Crystal	Case	Method	Remark	Result
gas-phase dissociative ionization e⁻ + Si(CH2SiMe3)F3 → SiF3 + CH2SiMe3⁺ (rearranged) + 2 e⁻	-	CCSD(T)//ωB97X-D3(BJ)	not checked against measurements	thermochemical onset at 0 K 10.95 eV
α-quartz O2Si	hafnium at the silicon position complexed with hafnium at the silicon position, in its lowest form at each charge	DD-r2SCAN	the supercell may bias an open shell's anisotropy; depends on the cell's size; not checked against measurements	lowest principal value of the defect elastic dipole, q = +1, Fermi energy at the valence-band maximum (expansion positive) -4.0 eV; intermediate principal value of the elastic dipole tensor (positive = expansive) for charge state +1, Fermi level at the VBM 2.8 eV; most positive principal value of the elastic dipole tensor for charge state +1, Fermi level pinned at the VBM (positive for an expansive defect) 14.1 eV
vapor-phase ligand metathesis of Al(C2H5)2(CH3) with Zn(C2H5)2 giving Al(C2H5)3 and Zn(C2H5)(CH3)	-	ωB97M-V on a saddle from the learned potential OrbMol-v2	not checked against measurements; DFT didn't confirm this saddle	singlet transition-state energy without ZPE relative to the free reactants -61.6 kJ mol⁻¹
clean Si(001)-(2×1) surface	band of the rock of GeH2 bonded to two Ge (mixed with the wag of H bonded to Ge and Si; one mode per cell) at the reacting site after the step Ge2H6(g) → Ge2H5* + H* (at the two atoms of one dimer (bare Ge and bare Ge)), 2.4 nm² cell	GGA-PBEsol	not checked against measurements; the product may have lower forms	absolute IR intensity A per cell (E-field perpendicular to the surface) 0.4 km/mol